According to GGA-PBEsol, Pca21 Al:HfO2 (12.5% Al on the cation sublattice, 3.12% compensating V_O on the O sublattice, dopants filling adjacent (001) cation planes in sequence) (zero external stress, Hf28Al4O62 periodic cell, one domain, index 1 for the long axis and 3 for the polar axis, pointing along P relative to fluorite) (remark: not checked against measurements; uncertain, as one strain is very soft) has a piezoelectric constant d33 of -2.1 pm/V, a piezoelectric constant d31 of -6.6 pm/V, a piezoelectric constant d32 of -0.8 pm/V, a piezoelectric constant d15 of -9.8 pm/V and a piezoelectric constant d24 of 16.7 pm/V.
At the CCSD(T)//ωB97X-D3(BJ) level, gaseous TaCl2 (name: tantalum dichloride) (remark: not checked against measurements; a ground state's spin is unsure) shows a vertical ionization energy of 8.09 eV, an adiabatic ionization energy of 7.82 eV, a vertical electron affinity of 1.59 eV, an adiabatic electron affinity of 1.62 eV and an anion vertical detachment energy of 1.66 eV.
At the r²SCAN level, F_i in a-In2O3 (site occupied as fluoride at defect charge -1, F shared by two In cations 2.20 and 2.31 Å away, electron chemical potential at the CBM, ½F2 reference state) (remark: a learned potential made the glass; not checked against measurements; one site in one model) shows a formation energy (charge -1) of -2.95 eV.
According to r²SCAN, Mg_i migration in GaP (path: the lowest for long-range travel, charge +2) (remark: not checked against measurements) has a lowest principal value of the saddle's elastic dipole less the ground state's orientation average (positive if it expands the crystal) of -2.5 eV, a middle principal value of the saddle's elastic dipole less the ground state's orientation average (positive if it expands the crystal) of 3.8 eV and a highest principal value of the saddle's elastic dipole less the ground state's orientation average (positive if it expands the crystal) of 3.8 eV.